Cu2InGaTe4 (space group I-42m); r2SCAN+rVV10 shifted to the HSE06 gap; static index of refraction (electronic only): 3.24; clamped-ion dielectric permittivity ε(∞): 10.5; RI at 589 nm: 3.77; long-wavelength birefringence: 0.123; Δn at 589 nm: 0.337; optical absorption edge at 1 μm⁻¹ (direct transitions only): 0.90 eV
Sr12P5N2 (space group C2/m); r2SCAN+rVV10; N-site Vzz: -0.82 ×10²¹ V/m²; quadrupole asymmetry parameter for nitrogen: 0.65; magnitude of e²qQ/h at the N site: 0.405 MHz; position of the highest-frequency peak in the nitrogen NQR spectrum: 0.369 MHz
Li2MnF5 (space group C2/c, #15); DFT-HSE06; max abs(m) in Mn atomic spheres: 3.30 μB
Y2ScCu (space group P4mm, #99); DFT-r2SCAN; plasma energy: 2.91 eV; vF,rms: 3.03 ×10⁵ m/s; ρ0 × λ: 18.7 ×10⁻¹⁶ Ω m²; lowest Drude plasma frequency: 1.84 eV; max. plasma freq.: 3.32 eV; resistivity–mean free path product along the best axis: 14.7 ×10⁻¹⁶ Ω m²
Na3Sc3PaSe8 (space group R-3m, #166); r2SCAN+rVV10; magnetic moment per atom: 0.00 μ_B/atom
Na2LiF3 (space group Immm, #71); DFT-r2SCAN; distance between the nearest lithium and fluorine atoms: 2.09 angstrom; distance between the nearest sodium and fluorine atoms: 2.20 angstrom
Ni2PtAl3 (space group P-3m1, #164); DFT-r2SCAN; average net Bader charge per Ni atom: -1.38 e; average net Bader charge per Pt atom: -3.19 e; average net Bader charge per Al atom: 1.98 e
YPt2In2 (space group P4/nmm); DFT-r2SCAN; average net Bader charge per Y atom: 1.83 e; average net Bader charge per Pt atom: -1.28 e; average net Bader charge per In atom: 0.37 e